Formula	Space group	Case	Functional	Electron affinity χ [eV]
Ca2Mg2As3	C2/m	(100) surface, ending in Ca over As, from the bulk band edges	HSE06 hybrid DFT	1.49
(0 0 1)-oriented ordered Mg0.25Cd0.75Te surface	I-42m, #121	terminated by a half layer of Cd, with 2 Te beneath, from the bulk band edges	r2SCAN+rVV10	3.90
(1 0 1)-oriented BiCa4NTe surface	Cmcm, #63	BiCa4NTe-terminated, with BiCa4NTe beneath, from the bulk band edges	r2SCAN+rVV10	2.67
(4 0 -1)-oriented TiCu2S3 surface	C2/m, #12	CuS-terminated, with S beneath, from the bulk band edges	HSE06 hybrid DFT	4.66
(1 1 0)-oriented stannite CdCu2GeSe4 surface	-	CdGeSe2-terminated, with Se beneath, from the bulk band edges	r2SCAN meta-GGA	5.14
(1 0 0)-oriented ZnSiO3 surface	Ibam, #72	terminated by a half layer of Zn, with 2 O beneath, from the bulk band edges	r2SCAN meta-GGA	2.52
(0 1 -1)-oriented triclinic Mo2GdKO8 surface	-	O-terminated, with O and 2 O beneath, from the bulk band edges	HSE06 hybrid DFT	3.77
(21-30)-oriented h-InMnO3 surface	P6_3cm, #185	terminated by Mn0.5O (out of InMnO3), with a half layer of O, Mn0.5InO (out of MnInO), a half layer of O and InMnO3 beneath, from the bulk band edges	r2SCAN+U	4.42